At the r2SCAN-D4//ωB97X-D3(BJ) level, gaseous BH(PH3) (name: hydrido(phosphine)boron) (remark: not checked against measurements) shows a vertical ionization energy of 7.52 eV, an adiabatic ionization energy of 7.26 eV, a vertical electron affinity of 0.01 eV, an adiabatic electron affinity of 0.38 eV and an anion vertical detachment energy of 0.55 eV.
According to r2SCAN, 4H-SiC (P63mc) with In on 2.78% of the C sites (1.3×10²¹ cm⁻³) (periodic array of neutral dopants, site beside 4 Si (hexagonal), at the undoped r2SCAN lattice, site symmetry 3m, no spin-orbit coupling) (remark: not checked against measurements; another form is close in energy, and other methods may prefer it; one dopant per cell can't show mixed charge states) has a number of free carriers per dopant in the host's bands of 0.00.
At the r2SCAN+rVV10 level, the 180° wall between polar domains on the (10-10) plane of wurtzite Al0.667Sc0.167Y0.167N (zigzag IDB* wall, 1 random configuration, cell size 216 sites) (remark: not checked against measurements) shows a wall energy of 158 mJ/m² and a mean barrier for the wall to move one step, held flat of 375 mJ/m².
According to HISS + transition-state theory with a kT/h prefactor, a near-interface C dangling bond with three Si back-bonds at Al2O3/4H-SiC(0001) (1.0 Å into the 4H-SiC from interface 2, the C face, (000-1), of 4H-SiC against Al2O3, total charge +1, reaction: among the atoms of C-H + H in a bond of the channel, a step that breaks C-Si, C-H and Si-H and forms C-H, C-Si and O-Al) (remark: one path at one site in one model; a more direct path may be much lower; the same calculation in HSE06 missed its lab check) has a log10 of the zero-point-corrected forward rate per second (at 125 °C) of -1.3, a log10 of the zero-point-corrected forward rate per second (at 400 °C) of 4.8, a log10 of the zero-point-corrected reverse rate per second (at 125 °C) of 5.3 and a log10 of the zero-point-corrected reverse rate per second (at 400 °C) of 8.6.
At the RPBE//rev-vdW-DF2 level, I transfer from adsorbed SiI2N(C(CH3)(NCH(CH3)2))(CH(CH3)2) to the Ni/Si-terminated NiSi(111) surface (forming SiIN(C(CH3)(NCH(CH3)2))(CH(CH3)2)* and I*) (remark: not checked against measurements; the surface itself rearranges) shows a reaction energy (each species adsorbed separately) of -0.39 eV.
At the PBE0-D3(BJ) level, the gas-phase reaction Ti2Cl8 → 2 TiCl4 (remark: not checked against measurements) shows a dissociation enthalpy at 298 K of 12.9 kJ/mol and a reaction entropy at 298 K and 1 bar of 128 J/(mol K).
At the harmonic transition-state theory on r2SCAN+rVV10//rev-vdW-DF2 level, the reaction Ti(N(CH3)2)Cl2* → Ti(N(CH3)2)Cl* + Cl* on Al-terminated γ-TiAl(110) (remark: the same calculation in rev-vdW-DF2 missed its lab check on barriers; the energy of spin polarization is rev-vdW-DF2's; the slab's lower magnetic state isn't used) shows a log10 of the forward rate constant in s⁻¹ (200 °C) of 7.0, a log10 of the forward rate constant in s⁻¹ (300 °C) of 8.1, a log10 of the forward rate constant in s⁻¹ (400 °C) of 8.9 and a log10 of the backward rate constant in s⁻¹ (300 °C, per site at unit coverages) of 11.9.
According to r2SCAN ΔSCF on r2SCAN+rVV10 geometries, a Cl atom (bonded to Si; accepting 2 H bonds from O; one of 2 alike) of intact adsorbed Si2Cl6 on am-InGaZnO4 with a surface OH concentration of 6.9 per nm² (surface concentration Γ = 0.86 nm⁻²) (remark: not checked against measurements; one small patch, and a learned potential made the glass; the surface is metastable, as it has a lower form; at best metastable, as a reacted form is lower; a bond of the surface opens) has a core-level Cl 2p3/2 binding-energy shift (relative to Cl bonded to Si in gaseous Si2Cl6) of -3.06 eV, an initial-state part of the Cl 2p3/2 shift (relative to Cl bonded to Si in gaseous Si2Cl6) of -1.76 eV and a final-state (screening) part of the Cl 2p3/2 shift (relative to Cl bonded to Si in gaseous Si2Cl6) of -1.30 eV.
According to r2SCAN, Se substituting for As in indium(III) arsenide (defect charge of +1) (remark: the host's gap nearly or wholly closes in this functional) has an on-site force constant of Se (in any direction) of 6.0 eV/Å².
At the transition-state theory on optB88-vdW//r2SCAN+rVV10 level, the reaction O-H* + AlMe3 → O-AlMe2* + CH4 (AlMe3 = trimethylaluminium) on amorphous SiO2 film surface with an areal OH density of 4.1/nm² (1.45 nm² supercell, gas pressure 10 Pa) (remark: r2SCAN+rVV10 missed its lab check on sticking probabilities; one patch of a glass that a learned potential made; the slab has a lower form) shows a Arrhenius activation energy of the reaction from the adsorbed state (250 °C) of 0.06 eV, a log10 of the rate constant of the reaction from the adsorbed state in s⁻¹ (250 °C) of 12.4, a log10 of the reverse rate constant in s⁻¹ (250 °C) of -6.1 and a log10 of the reaction probability per collision (250 °C) of 0.0.
At the transition-state theory on r2SCAN+rVV10 level, trichloro(propyl)silane adsorbed on amorphous Si3N4 with 4.3 NH2 and 4.3 NH per nm² (1.16 nm² cell) (remark: not checked against measurements; one patch of a glass that a learned potential made; the slab has a lower form) shows a Arrhenius activation energy of molecular desorption (250 °C) of 0.57 eV, a log10 of the prefactor of molecular desorption in s⁻¹ (250 °C) of 17.5, a log10 of the rate constant of molecular desorption in s⁻¹ (150 °C) of 10.6, a log10 of the rate constant of molecular desorption in s⁻¹ (250 °C) of 12.0 and a log10 of the rate constant of molecular desorption in s⁻¹ (350 °C) of 12.8.
According to PBEsol, anatase TiO2 co-doped with 1 Sr on Ti and 2 F on O sites per 8 formula units (stress-free P-42m cell, most stable atomic arrangement found, axes from the ideal anatase lattice (a ≤ b), evaluated for a single domain at 0 K with strain clamped) (remark: the same calculation in r2SCAN+rVV10 missed its lab check) has a mean static permittivity of 40.0, a static permittivity along a of 48.6, a static permittivity along b of 48.6 and a static permittivity along c of 22.9.